Q: What does rev-vdW-DF2 give for Au6AgSn8 (space group R-3) (remark: doubtful: it includes the strain energy of another functional's geometry)?
A: The enthalpy of formation is -0.01 eV/atom.

Task: estimate the MS0 result for YZrAs (space group P4/nmm) (remark: doubtful: it includes the strain energy of another functional's geometry).
Answer: enthalpy of formation -1.08 eV/atom

Q: What does r²SCAN+D3(BJ) give for HfZr₂Se₃Te₂S (space group Cm)?
A: The enthalpy of formation is -1.43 eV/atom.

Q: What does PET-OMat-S (machine-learned potential) give for SrI₂ (strontium iodide) (space group Pbca)?
A: The enthalpy of formation is -1.83 eV/atom.
Experimentally, it has a formation enthalpy of -558.1 kJ/mol (298 K).

Q: What does PBEsol give for IrCo₇Ni₂ (space group C2/m)?
A: The enthalpy of formation is 0.04 eV/atom.

Task: estimate the r²SCAN+D3(BJ) result for ZrTi₃Te₈ (space group R3̄m).
Answer: enthalpy of formation -0.86 eV/atom

Task: estimate the PBEsol result for ScAsTe (space group P4/nmm).
Answer: enthalpy of formation -1.04 eV/atom

Task: estimate the LDA result for NaAg₃S₂ (space group Fd3̄m) (remark: doubtful: it includes the strain energy of another functional's geometry).
Answer: enthalpy of formation -0.38 eV/atom

Task: estimate the r2SCAN result for MgZrO3 (space group Pnma).
Answer: enthalpy of formation -3.31 eV/atom

Q: What does HSE06 give for Ga2SnTe (space group I-42d) (remark: doubtful: it includes the strain energy of another functional's geometry)?
A: The enthalpy of formation is -0.20 eV/atom.

Task: estimate the PBEsol result for Cu₄InSb (space group F4̄3m).
Answer: enthalpy of formation 0.05 eV/atom

Q: What does HSE06 give for TlPbBr₃ (space group Cmcm)?
A: The enthalpy of formation is -1.04 eV/atom.